Computed values

Formula & Space group & Functional & Colour CIELAB (L*) & Colour CIELAB (a*) & Colour CIELAB (b*) & Colour CIELAB (C*) \\
\hline
Ca$_5$Rh$_2$Sn & I4/mcm & r²SCAN & 76 & 1 & 1 & 1 \\